Sn5Ge4Si (Cm), +3% uniaxial strain along [010]
functional: r2SCAN
density of states within about 0.2 eV of the Fermi level: 0.048 states/eV per atom
energy relative to the unstrained cell: 6.649 meV/atom
uniaxial stress, positive in tension: 2.515 GPa

Mo2SSe2Te (P3m1), -0.75% biaxial strain in the (0001) plane
functional: PBE+D3(BJ)
strain normal to the (0001) plane: 0.301 %

ZrSi2C2Sn (P3m1)
functional: rev-vdW-DF2
formation energy: 0.06 eV/atom

Mg2CdZn2S5 (Imm2)
functional: r2SCAN+D3(BJ)-ATM
volume: 21.6 Å³/atom

NaMgAs (P4/nmm), +2.4% biaxial strain in the (001) plane
functional: GW (G0W0@PBE)
calculated smallest direct gap: 1.501 eV

LiO3Cl (Pnma)
functional: PBEsol
lowest optical phonon at the zone centre (negative if imaginary): 50.18 cm⁻¹
mean electronic relative permittivity: 2.668
long-wavelength refractive index (mean over directions): 1.633
experimental value: LiO3Cl (cubic): refractive index 1.64 (at 589 nm)

InAlP2 (P-4m2), +1.6% biaxial strain in the (001) plane, other dimensions held
functional: PW91
remark: without LO-TO splitting
highest zone-center phonon: 385 cm-1

InGa3Se3S (P3m1), at 3 GPa
functional: PBE+D3(BJ)
remark: without LO-TO splitting
highest zone-center phonon: 330 cm-1

Sn3Ge4Si3 (Cm)
functional: GFN1-xTB (tight binding)
remark: without LO-TO splitting
highest zone-center phonon: 397 cm-1

Sn3GeO8 (Immm)
functional: PBE
longest distance from O to its first shell of neighbours: 2.103 Å

Ca2PbSnO6 (Pmm2), on the lattice of Ca2TiSnO6
functional: WC
calculated band gap: 0.83 eV

BaSr2Mn3O9 (P63/mmc)
functional: PBE+U
volume: 12.2 Å³/atom